Simulation summary

compound; symmetry; case; functional; remark; result
copper dialuminide; I4/mcm; tungsten dopant on an aluminum site (W(Al)); PBEsol on r2SCAN geometries; not checked against measurements; defect formation energy of dissolved W, chemical potentials fixed by bulk W and bulk Al 1.36 eV
amorphous InGaZnO4 of low density (5.53 g/cm³); -; "In atom (bonded to 5 O; to 6 O without the defect; 2.56 Å from the defect) at an O vacancy (charge 0; the missing O was bonded to 3 In and 1 Ga; nearest metals In at 1.5 Å, Ga at 1.8 Å, In at 2.6 Å, In at 2.7 Å and Ga at 3.2 Å)"; HSE06 on r2SCAN geometries; "such values missed their lab check, which had only other elements; a learned potential made the glass; includes a lasting rearrangement of the glass"; ¹¹⁵In NMR quadrupolar coupling parameter C_Q 196 MHz
dissociation of adsorbed SiClF into adsorbed SiF and Cl on the Co/Si-terminated CoSi(100) surface; -; -; r2SCAN+rVV10//rev-vdW-DF2; "the same calculation in rev-vdW-DF2 missed its lab check; the saddle has no imaginary mode on a rigid slab; the slab's lower magnetic state isn't used"; intrinsic activation energy of the surface step, from the adsorbed reactant 0.39 eV
(110)-oriented silicon terminated with one hydrogen per topmost surface atom; -; reaction Si-H* + SiHCl3 → Si-Cl* + SiH2Cl2, 1.25 nm² supercell; r2SCAN+rVV10; this method missed its lab check on barriers; "activation energy from the adsorbed state 1.91 eV; energy of the transition state with respect to the separated reactants 1.62 eV"
monoclinic hafnium oxide; -; mercury dopant on a hafnium site (Hg(Hf)), spin state with total moment 0 μB for defect charge 0 and 1 μB for defect charge -1; DD-r2SCAN; "a lower electronic state was found; the host also self-traps holes; such values missed their lab check"; E_abs for hole photoemission to the valence band from q = 0 (vertical) 6.04 eV
tungsten disilicide; I4/mmm; randomly placed interstitial C atoms, c = 12.2/100 per lattice site; DFT (PBEsol); "the interstitials may not be on their most stable site; a cell changed shape, which a film might not allow"; "closest C···C contact 2.59 angstrom; d_min(C–W) 1.92 angstrom; d_min(C–Si) 1.82 angstrom; closest W···W contact 2.90 angstrom; d_min(W–Si) 2.38 angstrom; closest Si···Si contact 2.39 angstrom"
clean Co(0001) surface; -; "reaction Hf(NMe2)4 → C8H23HfN4* + H* (by C-H scission; Hf(NMe2)4 = tetrakis(dimethylamido)hafnium) at a full inhibitor layer of ethanol (bound by EtOH → C2H5O* + ½ H2; 5.4 per nm²), in-plane cell area 1.47 nm², pressure of the gas 10 Pa"; transition-state theory on r2SCAN+rVV10; "not checked against measurements; an unconfirmed saddle; assumes that the H is carried off; the inhibitors move aside, over an unknown barrier; with estimated vibrations"; "log10 of the net rate per site in s⁻¹ at 150 °C, ignoring competing reactions -18.9; log10 of the net rate per site in s⁻¹ at 250 °C, ignoring competing reactions -16.3; log10 of the net rate per site in s⁻¹ at 350 °C, ignoring competing reactions -14.5"
gas-phase reaction BHF2 → BF + HF; -; -; ωB97M-V//PBE0-D3(BJ); this method missed its lab check on main-group barriers; one-step enthalpy of activation, 298 K 416.1 kJ mol⁻¹
the reaction H2O* + I* → HI* + OH* on Si-terminated tetragonal MoSi2(112); -; -; harmonic transition-state theory on rev-vdW-DF2; this method missed its lab check on barriers; "log10 k_fwd (s⁻¹ per site, unit coverages) at 200 °C 9.9; log10 k_fwd (s⁻¹ per site, unit coverages) at 300 °C 10.3; log10 k_fwd (s⁻¹ per site, unit coverages) at 400 °C 10.5; log10(k_rev/s⁻¹) at 300 °C, per site at unit coverages 12.2"
pre-reaction complex of the gas-phase ligand exchange RhCl(PF3)2 + AlH(CH3)2 → RhH(PF3)2 + Al(CH3)2Cl; -; in the singlet electronic state; ωB97X-D3(BJ); -; "interatomic distance R(Rh-Cl) for the bond cleaved during the reaction 2.41 angstrom; Rh-Cl Mayer bond order (bond broken by the reaction) 0.53; interatomic distance R(Al-H) for the bond cleaved during the reaction 1.59 angstrom; Al-H Mayer bond order (bond broken by the reaction) 0.88; distance between the Rh and H atoms that become bonded in the reaction 3.00 angstrom; Mayer bond order of the new Rh–H bond made by the reaction 0.06"
In2O3 with an amorphous structure; -; "11 non-hydroxyl O atoms (those within 4 Å of the defect) at interstitial H (charge +1; as a hydroxyl; nearest metals In at 2.6 Å, In at 2.6 Å, In at 2.6 Å, In at 3.1 Å and In at 3.5 Å)"; r2SCAN meta-GGA; "not checked against measurements; a learned potential made the glass; without the cell's charged background, about 0.2 eV higher per unit of positive charge"; site-averaged initial-state O 1s CLBE shift relative to the same sites without the defect 0.10 eV
SiC; P63mc; Sn on Si's site at the single Shockley stacking fault (3,1) on (0001), 4H polytype, Zhdanov numbers counted towards the Si face, charge 0; r2SCAN (VASP); -; relaxation volume at a bulk-like site far from the fault plane 9.7 Å³